First-principles data

Crystal & Space group & Functional & Bulk modulus B [GPa] \\
\hline
C3H7CdNO6 & Pna21 & r²SCAN+rVV10 & 28 \\